Simulation summary

K2SiH2F4 [C2/m]
functional: DFT (r2SCAN)
effective mass of electrons at an angle of 8° to the crystallographic a axis: 0.92 mₑ
m$_{e}$*[010]: 1.1 mₑ
electron effective mass in a direction tilted 8 degrees from the perpendicular to the ab plane: 6.5 mₑ

C7H9ClN4O [P-1]
functional: r2SCAN+rVV10
minimum H–N interatomic distance: 1.03 angstrom
minimum C–H interatomic distance: 1.09 angstrom
minimum C–O interatomic distance: 1.24 angstrom
minimum C–N interatomic distance: 1.32 angstrom
C–C nearest-neighbor distance: 1.37 angstrom
minimum H–Cl interatomic distance: 2.06 angstrom

C$_{20}$H$_{22}$Cl$_{2}$N$_{2}$O$_{6}$PdS$_{2}$ [#2]
functional: r2SCAN+SOC
spin-splitting energy ΔE (VB): 0.00 meV
valence-band spin-splitting strength α$_{v}$: 0.00 eV Å
conduction-band spin splitting: 0.00 meV
conduction band spin splitting parameter α$_{c}$: 0.00 eV Å

Ca2Co [Pnma]
functional: r2SCAN+rVV10
formation enthalpy: 0.13 eV/atom

K$_{2}$SrOsO$_{6}$ [#87]
functional: DFT (r2SCAN)
energy separation ΔE to the next valence band: 0.00 eV

Tl$_{2}$TeBr$_{6}$ [#128]
functional: r2SCAN+rVV10
m$_{e}$* (∥ ab): 0.62 mₑ
electron m* (∥ c): 0.50 mₑ

Sc$_{2}$Pd$_{6}$Al [#166]
functional: DFT (r2SCAN)
mean Sc Bader volume: 11.4 Å3
mean Pd Bader volume: 20.4 Å3
mean Al Bader volume: 5.4 Å3

SrNi$_{10}$P$_{6}$ [#62]
functional: DFT (r2SCAN)
spectral width of the hyperbolic regime: 0.00 eV
mean imaginary part of the interband dielectric function from 800 to 2500 nm: 43